Computed values

Task: estimate the PET-OMAD-S (machine-learned potential) result for MoNi [Pmma].
Answer: frequency of the lowest Γ-point optical mode (negative values denote imaginary frequencies) 75.93 1/cm

Task: estimate the DFT (LDA) result for Nb4B2SnSe [P-6m2] (on the lattice of Nb4B2SnS).
Answer: electronic density of states near the Fermi level (within about 0.2 eV) 0.372 states/eV per atom

Task: estimate the hybrid DFT (HSE06) result for GaAuMgSe3 [Cm, #8] (on the lattice of MgAgGaSe3).
Answer: theoretical energy gap 0.65 eV

Task: estimate the DFT-PBEsol result for AlIr2Sr2Si [P4mm, #99] (-3% biaxial strain in the (001) plane) (remark: without LO-TO splitting).
Answer: highest phonon wavenumber at q = 0 (without LO–TO splitting) 386 1/cm

Q: What does MS-B86bl give for CsCl-type iron monosilicide?
A: The atomic volume is 10.2 Å³/atom.

Q: What does r²SCAN+SOC give for MoNbTa4C3 [P3m1, #156]?
A: The ΔHf is -0.62 eV atom⁻¹.

Task: estimate the DFT (LDA) result for ZrAl2N2 [R-3m, #166] (on the lattice of Sc2ZrN2).
Answer: electronic density of states near the Fermi level (within about 0.2 eV) 0.217 states/eV per atom

Task: estimate the DFT (r2SCAN) result for TiCdLiNaO4 [I-4, #82] (+1.5% biaxial strain in the (001) plane) (remark: without LO-TO splitting).
Answer: highest phonon wavenumber at q = 0 (without LO–TO splitting) 733 1/cm

Q: What does Stillinger-Weber (force field) give for ordered Hg0.75Zn0.25S0.25Te0.75 [R3m, #160] (+1.2% biaxial strain in the (11-20) plane)?
A: The E(ε) − E(0) is 1.979 meV atom⁻¹ and the average in-plane normal stress (+ tensile, − compressive) is 0.879 GPa.

In experiments on MoB2 (phase not stated), the Debye temperature is 534 K (calorimetric, low-temperature heat capacity).
Task: estimate the hybrid DFT (HSE06) result for molybdenum diboride (MoB2) [P63/mmc, #194].
Answer: C33 761.5 GPa, C44 246.0 GPa, ν_VRH 0.194, longitudinal wave speed cL in a polycrystal 9.571 km/s, vt (polycrystal) 5.900 km/s and elastic-constant Debye temperature TD 931.8 K

Q: What does hybrid DFT (HSE06) give for HgBeMg2Te4 [P-42m, #111]?
A: The theoretical energy gap is 1.75 eV.

Q: What does MACE-MPA-0 (machine-learned potential) give for Ba2LaHfO6 [C2/m]?
A: The incompressibility is 98 GPa.